Computed values

Fe$_4$HfSi$_3$ (P4/mmm, no. 123), -3% (001) biaxial strain / optB88-vdW / lowest optical phonon at the zone centre (negative if imaginary): 159.8 cm⁻¹